Calculated properties

| formula | space group | system | method | remark | result |
|---|---|---|---|---|---|
| 2H-MoS2 | P63/mmc | Ti on Mo's site next to interstitial H, 2H polytype, at the measured lattice, charge -1, atom: S with 1 Ti at 2.39 Å and 2 Mo at 2.41 Å, 2.4 Å from the defect | r²SCAN | - | QTAIM atomic charge of S in the ground state -0.72 e; change in S Bader charge relative to the perfect crystal -0.10 e |
| diamond (C) | - | oxygen–beryllium defect pair (O_C–Be_C), total spin moment of 1 μB in the +1 charge state and 0 μB in the 0 charge state | HSE06 | such barriers missed their lab check, and real ones can be far lower | Eb (Marcus), hole capture, q = 0 0.00 eV |
| H-passivated Si(110) with a single H on every outermost Si atom | - | reaction Si-H* + InMe3 → Si-InMe2* + CH4 (ligand exchange on a hydrogen-ended surface), simulation box cross-sectional area: 1.25 nm2 | HSE06-D3(BJ)//r2SCAN+rVV10 with a ωB97M-V cluster correction | not checked against measurements | adsorption energy E_ads of the reactant (negative = exothermic) -0.52 eV; ΔE_rxn (separated reactants → separated products) -1.20 eV; reaction energy from isolated reactants to adsorbed products (before desorption) -1.32 eV; desorption energy of the gas-phase product 0.12 eV |
| Ti at the Σ9 (114)[1-10] symmetric tilt grain boundary in bcc W | - | on W sites, solute coverage 4.69 atoms/nm² | PBEsol + Landauer transport | the same calculation in r2SCAN missed its lab check on pure metals' clean boundaries; may not be converged | change in specific resistance relative to the clean grain boundary 0.010 fΩ m²; resistance-area product 1.23 fΩ m²; mean electron reflectance 54.0 %; Landauer conductance per unit area 0.4381 ×10¹⁵ S/m² |
| 2H-AlN | - | rhenium replacing aluminum, total spin moment of 1 μB in the +1 charge state and 0 μB in the 0 charge state | HSE06 | - | offset ΔQ of the potential energy curve minima for charge states +1 and 0 1.88 amu^½ Å; maximum atomic displacement between charge states +1 and 0 0.12 angstrom |
| the gas-phase protolysis SiH2(CH3)(N(CH3)2) + H2 → SiH3N(CH3)2 + CH4 | - | - | transition-state theory with Eckart tunneling on ωB97M-V//ωB97X-D3(BJ) | this method missed its lab check on rates | log10 of the bimolecular rate constant in cm³/(molecule·s) at 100 °C (high-pressure limit) -50.0; log10 of the bimolecular rate constant in cm³/(molecule·s) at 200 °C (high-pressure limit) -42.3; log10 of the bimolecular rate constant in cm³/(molecule·s) at 300 °C (high-pressure limit) -37.1; log10 of the bimolecular rate constant in cm³/(molecule·s) at 400 °C (high-pressure limit) -33.4 |
| HfC | Fm-3m | tantalum diffusing by the vacancy mechanism, substitutional on the Hf site, paired with V_Hf | RPBE on r2SCAN geometries | not checked against measurements; activation energies built on it missed their lab check | 3D migration barrier 6.09 eV; peak energy of the highest impurity–vacancy exchange step, measured from the most strongly bound impurity–vacancy pair 6.09 eV |
| bare (10-10) surface of GaN | - | ordered monolayer of the thiol C4H10S (R-SH → RS* + H*, R = butyl, H* on a surface anion), surface density 2.43 molecules per nm², 2 in each cell | rev-vdW-DF2 | not checked against measurements | reaction energy per molecule relative to the uncoated surface and gas-phase molecules (negative = favorable) -3.00 eV; SAM formation energy per area vs the unfunctionalized surface and gas-phase precursor (favorable when negative) -7.3 eV/nm² |
| anatase TiO2 | - | nitrogen–aluminum defect pair (N_O–Al_Ti), charge +4, C1 symmetry, local vibrational mode: the 2nd highest of 4, an asymmetric O-N-O stretch | PBEsol at r2SCAN's lattice | its lab check passed, but had no case like this; the structure may be metastable in r2SCAN | harmonic vibrational wavenumber 1241 cm-1 |
| CH3I adsorbate on Al/Cu-terminated θ-phase CuAl2(101) | - | - | rev-vdW-DF2 | this method missed its lab check | adsorbate binding energy (negative = attractive) -0.44 eV; formation energy referenced to gas-phase CH4, HI and H2 0.22 eV |
| (100)-oriented Si0.5Ge0.5 with a bare surface (tilted dimers, p(2×2) superstructure) | - | C atom (bonded to H and 2 C; one of 5 alike) of intact adsorbed aniline, surface coverage 0.82 nm⁻² | r2SCAN ΔSCF on r2SCAN+rVV10 geometries | not checked against measurements; one random arrangement of the alloy; less sure, as electrons probably drifted into a level that the hole pulls down | C 1s BE shift vs. C bound to H and 2 C in aniline vapor, averaged over 5 such atoms 0.16 eV; final-state (screening) part of the C 1s shift (relative to C bonded to H and 2 C in gaseous aniline, a mean over 5 such atoms) -1.51 eV |
| GaP | F-43m | S_P at the P core of the Lomer edge dislocation, Burgers vector 1/2⟨110⟩, line along ⟨110⟩, glide plane (001), core structure: 5/7 ring, one defect per 15.4 Å of line | HSE06 on r2SCAN geometries | not checked against measurements; includes the potential of a charged line, which depends on the cell; the crystal between the cell's cores is strongly sheared | core-site defect level (+1/-1) above bulk Ev 1.33 eV |
| gaseous SiF3(OSiMe3) | - | name: trifluoro(trimethylsiloxy)silane | G0W0@ωB97X-D3(BJ)//ωB97X-D3(BJ) | - | binding energy of occupied level 1 counted down from the HOMO, degenerate levels counted once 11.3 eV; binding energy of occupied level 2 counted down from the HOMO, degenerate levels counted once 13.5 eV; binding energy of occupied level 3 counted down from the HOMO, degenerate levels counted once 14.0 eV; binding energy of occupied level 4 counted down from the HOMO, degenerate levels counted once 14.2 eV; binding energy of occupied level 5 counted down from the HOMO, degenerate levels counted once 14.5 eV; binding energy of occupied level 6 counted down from the HOMO, degenerate levels counted once 14.6 eV |
| amorphous indium gallium zinc oxide with an atomic ratio of In:Ga:Zn = 2:1:3 | - | O atom (of a hydroxyl; neighbours In at 2.16 Å (which has 6 O), In at 2.20 Å (6 O), In at 2.36 Å (6 O); H at 0.975 Å; 0.98 Å from the defect) at interstitial H (charge +1; as a hydroxyl; nearest metals In at 2.5 Å, Zn at 2.6 Å, In at 2.6 Å, Zn at 2.7 Å and Zn at 2.8 Å) | r2SCAN with a full core hole | such values missed their lab check; a learned potential made the glass | defect-induced shift of the same atom's O K-edge onset 2.13 eV; change in oxygen K-edge X-ray absorption centroid energy from that of the same atom without the defect 1.26 eV |
| non-crystalline In-Ga oxide of metal composition In:Ga = 2:1 | - | Ga atom (bonded to 4 O at 1.83 to 1.89 Å) (the higher in coupling of 2 such), quenched sample no. 3, free of defects | r2SCAN with semicore states | such values missed their lab check; a learned potential made the glass | C_Q (e²qQ/h) of ⁷¹Ga 17.2 MHz |
| amorphous In2O3 | - | O atom (bonded to 4 In at 2.08 to 2.36 Å), quenched sample no. 5, free of defects | LAK on r2SCAN geometries | such values missed their lab check; a learned potential made the glass | C_Q(¹⁷O) -3.09 MHz |
| W_Zn + H near the interface of amorphous Al2O3 on amorphous InGaZn4O7 | - | 0.0 Å deep in a-Al2O3, measured from interface 1 | HSE06 | one site in one model; one charge is only metastable; the passivant doesn't stay bonded at the defect; includes a wider rearrangement of the stack; its depth differs with its charge; this method missed its lab check | Fermi level above the amorphous InGaZn4O7 VBM at which charge states +2 and +1 have equal formation energy 3.72 eV |
| single B atom on a pristine freestanding 1H-WS2 monolayer | - | at the transition state for permeation | HSE06-D3(BJ) on r2SCAN+rVV10 geometries | bonds of the sheet break open | total m_spin 1 Bohr magnetons; computed Γ–Γ electronic gap with 81 membrane atoms per supercell 0.82 eV |
| ordered Hf0.5Zr0.5O2 | Pc | hydrogen–tungsten defect pair (H_i–W_Hf), polar orthorhombic phase, Hf and Zr in alternate (001) planes, charge -1, spin 1, about C1 symmetry, nucleus: O with 1 Hf at 2.03 Å and 2 Zr at 2.03 to 2.13 Å, 2.93 Å from the atom with the most spin | HSE06 | - | principal component of A(¹⁷O) with the smallest absolute value -5.18 MHz; oxygen-17 hyperfine interaction tensor eigenvalue with the middle absolute value -5.22 MHz; ¹⁷O A-tensor eigenvalue of largest magnitude -7.52 MHz; core contribution to the ¹⁷O Fermi contact term 0.28 MHz |
| monoclinic ZrO2 | P21/c | La on Zr's site next to Ta on Zr's site, charge -1, spin 1/2, about C1 symmetry, nucleus: O with 1 Zr at 2.02 Å, 1 Ta at 2.03 Å and 1 La at 2.41 Å, 2.03 Å from the atom with the most spin | r2SCAN on HSE06 geometries | - | CQ(¹⁷O) -1.81 MHz; site spin magnetisation (Voronoi-cell integration) 0.030 electrons |
| [NbO(C2H4NO2)(C2H5NO2)(OH)2] species in an aqueous medium | - | octahedral, singlet, ligand bound by 1 amine N and 2 carboxyl O, protonated at amine N; ligand, in any protonation state: glycinate | ωB97M-V/SMD//B3LYP-D4 with 12 explicit outer waters | - | summed IAO partial charge of the outer waters -0.10 e |
| non-crystalline In-Zn oxide of metal composition In:Zn = 1:1 | - | Zn atom (with a share of the trapped electrons; neighbours O at 1.98, 2.01 and 2.03 Å; nearest metal In at 2.61 Å; 2.52 Å from the defect) at interstitial H (charge -1; as a hydroxyl; nearest metals Zn at 2.3 Å, In at 2.5 Å, Zn at 2.5 Å, Zn at 2.7 Å and In at 3.0 Å) | HSE06 ΔSCF on r2SCAN geometries | not checked against measurements; a learned potential made the glass; it may ionize in a larger cell; metals trap two of the electrons, and in HSE06 such forms are almost never as stable as charge +1; includes a lasting rearrangement of the glass; without the cell's charged background, about 0.2 eV higher per unit of positive charge | Zn 2p core-level binding energy shift relative to the Zn average in the defect-free film -0.34 eV |
| unpassivated germanium (100) in the p(2×2) tilted-dimer structure | - | C atom (in C4H10AlO; bonded to H, O and 2 C) of the adsorbed product of the step AlMe2(OiPr) → AlMe(OiPr)* + Me*, surface coverage 0.78 nm⁻² | r2SCAN+rVV10 | the product may have lower forms | length of the C–H bond 1.10 angstrom; length of the C–O bond 1.46 angstrom; length of the C–C bond 1.51 angstrom; height above the topmost non-hydrogen atom of the adsorbate-free surface 2.2 angstrom |
| amorphous In-Ga-Zn oxide (In:Ga:Zn = 2:3:1) | - | O atom (bonded to 1 In and 2 Ga at 1.83 to 2.12 Å), defect-free, quenched sample 7 | LAK on r2SCAN geometries | such values missed their lab check; a learned potential made the glass | C_Q(¹⁷O) 5.02 MHz |
| non-crystalline In-Zn oxide of metal composition In:Zn = 1:5 | - | O atom (bonded to 4 Zn; 3.88 Å from the defect) at an O vacancy (charge 0; the missing O was bonded to 1 In and 3 Zn; nearest metals Zn at 1.6 Å, Zn at 2.1 Å, Zn at 2.3 Å, In at 2.6 Å and Zn at 3.3 Å) | r²SCAN | not checked against measurements; a learned potential made the glass; with the core hole its sign may differ | initial-state O 1s core-level binding energy shift relative to the O average in the defect-free film 0.16 eV; initial-state ΔBE(O 1s) vs. the same atom without the defect 0.19 eV |
| single Sb atom adsorbed at the B step edge (triangular microfacet) of Ir(111) | - | - | r2SCAN+rVV10 | not checked against measurements; the program warned about an electronic state | adatom adsorption energy at the lower step edge, referenced to the isolated atom (negative if bound) -5.476 eV |
| AlI3* + CuCl* -> AlClI3* + Cu* on Al/Cu-terminated η2 CuAl (001) (lattice parameters b < c < a) | - | - | harmonic transition-state theory on optB88-vdW//rev-vdW-DF2 | the same calculation in rev-vdW-DF2 missed its lab check on barriers; the barrier may be too low, as DFT didn't follow the whole path | log10 of the forward rate coefficient in s⁻¹ per surface site at 200 °C, for unit coverages of the reactants 9.0; log10 of the forward rate coefficient in s⁻¹ per surface site at 300 °C, for unit coverages of the reactants 9.7; log10 of the forward rate coefficient in s⁻¹ per surface site at 400 °C, for unit coverages of the reactants 10.1; log10(k_rev/s⁻¹) at 300 °C, per site at unit coverages 11.5 |
| β-Si3N4(0001) terminated with 6.0 OH and 6.0 NH groups per nm² | - | reaction O-H* + WF6 → O-WF5* + HF (first ligand exchange), simulation box cross-sectional area: 1.50 nm2 | transition-state theory on HSE06-D3(BJ)//r2SCAN+rVV10 | r2SCAN+rVV10 missed its lab check on barriers; a lower path may exist; other bonds change too | base-10 logarithm of the forward reaction rate constant (s⁻¹) from the adsorbed complex at 100 °C -1.3; base-10 logarithm of the forward reaction rate constant (s⁻¹) from the adsorbed complex at 200 °C 1.7; base-10 logarithm of the forward reaction rate constant (s⁻¹) from the adsorbed complex at 300 °C 3.7; base-10 logarithm of the forward reaction rate constant (s⁻¹) from the adsorbed complex at 400 °C 5.1 |
| surface reaction Co(CH2CHCH2)(CO)3_ads → Co(CH2CHCH)(CO)3_ads + H_ads on single-crystal Co(0001) | - | - | harmonic transition-state theory on RPBE//rev-vdW-DF2 | it probably has a faster way to split | log10(k_rev/s⁻¹) at 300 °C, per site at unit coverages 5.8; log10 of the reactive uptake coefficient per gas-surface collision at T = 300 °C -8.2 |
| reaction AlH(CH3)2* → AlH(CH3)* + CH3* on Al-terminated RuAl(100) precovered with 2.5 Me-amd per nm² | - | 1.61 nm² cell, Me-amd: N,N'-dimethylacetamidinate | harmonic transition-state theory on rev-vdW-DF2 | this method missed its lab check on clean surfaces' barriers | log10 of the forward rate coefficient in s⁻¹ at 200 °C 3.4; log10 of the forward rate coefficient in s⁻¹ at 300 °C 5.1; log10 of the forward rate coefficient in s⁻¹ at 400 °C 6.4; log10(k_rev/s⁻¹) at 300 °C, per site at unit coverages 6.0; log₁₀ of the reaction probability per gas-surface collision at 300 °C, without blocking by the layer -0.2 |
| heavily Mn-doped 4H-SiC (P6_3mc) with 6.25% substitution on the C sublattice (3.0×10²¹ cm⁻³) | - | ordered neutral dopants, h site next to 4 Si, undoped-host r2SCAN lattice, site symmetry Cs, no SOC | r²SCAN | not checked against measurements; another form is close in energy, and other methods may prefer it | computed majority-channel Mn d gap-level centroid, E − E_VBM 0.66 eV; computed lower edge of the majority-spin in-gap Mn d band relative to the VBM -0.37 eV; computed top of the spin-majority Mn d states within the gap relative to the valence band maximum 1.34 eV; electron filling of the spin-majority Mn d-derived gap level 100 %; percentage of the majority-spin Mn d level in the gap residing on Mn 70 % |
| silicon nitride wet-etch step in which H2O cleaves the Si-N bond of the model cluster SiF3-NHSiH3 in aqueous solution | - | 4 additional explicit water molecules, pure water, associative mechanism | ωB97M-V/SMD//B3LYP-D4 | this method missed its lab check; in ωB97M-V/SMD it lies below a neighboring minimum, so is no barrier from that side | G(TS2) − G(separated reactants) for H transfer at 25 °C 7.4 kJ/mol |